Ta2W5 in R-3m
functional: r2SCAN meta-GGA
net spin moment: 0.0 Bohr magnetons per atom

Ta3V2B6 in Cmmm
functional: r2SCAN meta-GGA
net spin moment: 0.0 Bohr magnetons per atom

SrCa3O4 in R-3m
functional: r2SCAN meta-GGA
net spin moment: 0.0 Bohr magnetons per atom

BaTe3 in P-421m
functional: r²SCAN+rVV10
net spin moment: 0.0 Bohr magnetons per atom